Formula; Space group; Case; Method; Theoretical E_g [eV]
C1 Hf1 Nb1 Sn1; -; (10-10)-oriented film, approximately 8 Å thick, with Al on the outermost Sn sites; HISS; 0.00
N2 Ti1 Zr2; C2/m; -; HISS; 0.00
Au1 Ni2 Sn1; I4/mmm; (101) surface, 13.2 Å thick film; HSE06; 0.00
Al4 Cu5; I4/mmm; (110) surface, 5.6 Å thick film; HSE06; 0.00